Calculations on a (101) film of CdO (about 10 Å thick) with LDA yield an electron affinity of 5.31 eV.
With r2SCAN+rVV10, we obtain for an ultrathin sheet of orange mercury(II) iodide [I41/amd, no. 141] (1-layer slab) an electron affinity of 4.34 eV.
Calculations on the (11-20) surface plane of hexagonal CuAuY2Si2 [P-6m2, no. 187] (4.2 Å slab) with HSE06 (remark: doubtful: this k-mesh is coarse for a metal) yield an electron affinity of 3.47 eV.
With r²SCAN, we obtain for the (100) surface of Cd5STe4 [I-4m2] (4.5 Å film) an electron affinity of 3.60 eV.
With r²SCAN, we obtain for the (010) surface of SrHN [Pnma] (5.8 Å film) an electron affinity of 1.74 eV.
With HSE06, we obtain for the (100) surface plane of tetragonal Y2Ge3N4O3 [P-421m, no. 113] (7.8 Å slab) an electron affinity of 3.19 eV.
With r²SCAN, we obtain for Ga incorporated on the In sublattice (site 1 of 4) in a sheet of ordered InSe0.75S0.25 (dopant: Ga, 25%) (remark: doubtful) an electron affinity of 4.24 eV.
Calculations on an ultrathin sheet of Sn2GeS2Se4 with HSE06 yield an electron affinity of 5.24 eV.
With PBEsol, we obtain for the (010) surface of Zn5S2SeTe2 [Cm] (8.1 Å film) an electron affinity of 3.52 eV.
With HSEsol, we obtain for the (100) surface plane of monoclinic CdK2SbH [P21/m, no. 11] (14.1 Å slab) an electron affinity of 0.98 eV.
With PBEsol+D3, we obtain for the (11-20) surface plane of rhombohedral cesium hexafluoroaurate [R-3m, no. 166] (4.0 Å slab) an electron affinity of 6.65 eV.
Calculations on the (100) surface of MgZn2O3 [Pmn21] (9.7 Å film) with AM05 yield an electron affinity of 3.58 eV.
Calculations on the (11-20) surface plane of trigonal Cu2YLaO4 [P-3m1, no. 164] (5.5 Å slab) with HSE06 yield an electron affinity of 1.39 eV.
With r²SCAN, we obtain for the (001) surface plane of orthorhombic BiF2Cl [Cmcm, no. 63] (10.8 Å slab) an electron affinity of 4.28 eV.
With rVV10, we obtain for a sheet of HfZr3S8 [P2/m] (2 layers) an electron affinity of 5.42 eV.
Calculations on the (11-20) surface plane of trigonal Sr2TeBr2 [P-3m1, no. 164] (9.5 Å slab) with r²SCAN yield an electron affinity of 1.86 eV.
Calculations on a sheet of CrClBr2 [C2/m] (2 layers) with r2SCAN+rVV10 yield an electron affinity of 4.89 eV.
With r²SCAN, we obtain for the (11-20) surface plane of hexagonal CuSrSb [P63/mmc, no. 194] (8.9 Å slab) an electron affinity of 2.66 eV.
With HSE06, we obtain for the (11-20) surface plane of trigonal InBaLiCl6 [P312, no. 149] (6.6 Å slab) an electron affinity of 3.61 eV.
Calculations on the (100) surface plane of rhombohedral GaNiO3 [R-3, no. 148] (8.2 Å slab) with PBEsol yield an electron affinity of 6.79 eV.
With HSE12s, we obtain for the (11-20) surface plane of trigonal ordered Cd0.5Hg0.5S [P3m1, no. 156] (10.4 Å slab) an electron affinity of 4.24 eV.
With r2SCAN+D3(BJ)-ATM, we obtain for an ultrathin sheet of scandium thiophosphate an electron affinity of 4.52 eV.
Calculations on the (11-20) surface plane of rhombohedral ordered In0.75Ga0.25P0.25Sb0.75 [R3m, no. 160] (4.4 Å slab) with HISS yield an electron affinity of 3.56 eV.
Calculations on an ultrathin sheet of monoclinic ordered Hf0.8Zr0.2S0.8Se1.2 [Cm, no. 8] (thickness of 2 layers) with mTASK yield an electron affinity of 4.59 eV.
With HSE06, we obtain for the (11-20) surface plane of rhombohedral ordered K0.5Na0.5HgBr3 [R-3, no. 148] (10.7 Å slab) an electron affinity of 3.79 eV.
Calculations on the (100) surface plane of orthorhombic Zn2HgS3 [Imm2, no. 44] (3.9 Å slab) with PBEsol yield an electron affinity of 3.79 eV.
With HISS, we obtain for the (010) surface plane of monoclinic ordered Ga0.2Al0.8P0.2As0.8 [Cm, no. 8] (4.0 Å slab) an electron affinity of 3.48 eV.
With PBEsol, we obtain for the (110) surface of Ag2PdSnF8 [P-1] (11.2 Å film) an electron affinity of 5.74 eV.
With rVV10, we obtain for an ultrathin sheet of rhombohedral Pb2BaC2O6F2 [R-3m, no. 166] (thickness of 3 layers) an electron affinity of 1.58 eV.
With r²SCAN, we obtain for the (110) surface plane of antifluorite dimagnesium carbide (11.5 Å slab) an electron affinity of 3.27 eV.
With LDA, we obtain for the (100) surface plane of tetragonal BiAlSr2O6 [I4/m, no. 87] (5.6 Å slab) an electron affinity of 4.04 eV.
Calculations on the (010) surface plane of monoclinic Al2CuSe3I [Cm, no. 8] (7.8 Å slab) with rev-vdW-DF2 yield an electron affinity of 4.27 eV.